DFT results

formula; symmetry; method; crystal density [g/cc]; decomposition energy ΔE_d (compound minus competing phases) [meV per atom]; atomisation energy per atom [eV per atom]; D(E_F) [per eV per atom]
InMgAs; No. 11; DFT (r2SCAN); 4.90; 116; 2.74; 0.02
Ir2Ni4Sr3As6; No. 71; DFT (r2SCAN); 7.72; 29; 4.39; 0.50